rMS-RPBEl predicts that a tetragonal MoTa4(001) slab (I4/mmm) (film thickness 8.2 Å) has a work function φ of 3.77 eV.
PBEsol gives an orthorhombic ordered NbNiGe0.5Si0.5(010) slab (Pmc2_1) (film thickness 14.2 Å) a work function φ of 4.18 eV.